Zn3CoS4 (space group P-43m), temperature: 300 by hybrid DFT (HSE06) -> four-phonon scattering fraction for heat-carrying phonons at 300 K (BTE, HSE06) 19.2 %, phonon mean-free-path at a normalised accumulated thermal conductivity of 0.5 at 300 K (Peierls–Boltzmann equation, HSE06) 389.1 nm